monoclinic TaTi₅ [No. 10]
functional: HSE06 hybrid DFT
electronic density of states near the Fermi level (within about 0.4 eV): 1.051 states/eV per atom

tetragonal CuBaPS₄(100) slab [No. 82], t_film = 16.9 Å
functional: AM05
remark: doubtful: it includes the strain energy of another functional's geometry
surface energy γ: 0.14 J m-2

Mg2Zn3S4O [C2]
functional: HSE06 hybrid DFT
mean atomic volume: 18.7 Å3/atom

trigonal In₂Pd₄Ti₃ [No. 164]
functional: MACE-MPA-0 (machine-learned potential)
remark: without LO-TO splitting
top zone-centre optical mode: 176 cm⁻¹

hexagonal Al₃Cu₂Sr [No. 191]
functional: DFT-LDA
remark: doubtful
electronic density of states near the Fermi level (within about 0.4 eV): 0.336 states/eV per atom

orthorhombic V₃O₇ [No. 59], Vac_V⁰ defect (8-fold site), 40-atom host supercell
functional: r²SCAN+D3(BJ)
remark: doubtful: the result may have an error that comes from the set-up or the analysis
mean outward displacement of first-shell atoms from the defect site: 1.079 angstrom

CaZnSe2 [Cmmm]
functional: PET-OMAD-S (machine-learned potential)
heat of formation: -1.12 eV atom⁻¹

Zr2Br5Cl [Amm2], neutral Zr vacancy, 32-atom cell, from the pure elements
functional: PET-MAD-S 1.6+D3(BJ) (machine-learned potential)
energy of formation: 1.68 eV

monoclinic PtTiS₃Te [No. 8]
functional: r²SCAN+D3(BJ)
bulk elastic modulus: 40 GPa

orthorhombic Pd₄Fr₈SbAs₃ [No. 44]
functional: r2SCAN meta-GGA
calculated density: 6.654 g/cc
average nearest-neighbor distance: 3.041 angstrom
lattice parameter a: 11.62 angstrom
lattice constant b: 14.33 angstrom
c-axis lattice parameter: 7.663 angstrom
average nearest-neighbor distance around As (CN = 2): 2.381 angstrom

rhombohedral TlLiNa₂Cl₆ [No. 146], V_Cl⁰ defect (site 1 of 2), 40-atom cell, chemical potentials of the pure elements
functional: DFT (PBEsol)
energy of formation: 1.78 eV

orthorhombic IrNbB₃ [No. 63]
functional: DFT (PBEsol)
heat of formation: -0.55 eV atom⁻¹

MgZn2WN4 [I-42m], (100) surface, 11.7 Å film
functional: N12
E_vac − E_CBM: 5.18 eV

triclinic Bi₂Ag₉Y [No. 2], V_Bi⁰ defect, 36-atom host supercell
functional: r²SCAN+SOC
electronic density of states near the Fermi level (within about 0.4 eV): 0.393 states/eV per atom

tetragonal Ga₅InAs₆ [No. 115], Si_Ga defect (site 3 of 3), substitution level 1/20
functional: DFT (PBEsol)
substitution energy E_sub: 1.14 eV

orthorhombic NbAgCs₂Se₄ [No. 70], Ti_Nb defect, substitution level 1/4
functional: DFT-LDA
computed largest spacing between adjacent energy levels near the Fermi level: 1.721 eV
computed E_LUMO − E_HOMO: 0.000 eV